Simulation summary

- a-InGaO (In:Ga = 1:5), O atom (bonded to 3 Ga; 3.26 Å from the defect) at interstitial H (charge -1; as H on metal; nearest metals Ga at 1.5 Å, In at 2.3 Å, Ga at 2.3 Å, Ga at 3.5 Å and Ga at 3.5 Å): HSE06 on r2SCAN geometries (remark: such values missed their lab check; a learned potential made the glass; usually not the lowest form at this charge; includes a lasting rearrangement of the glass) ¹⁷O C_Q 5.99 MHz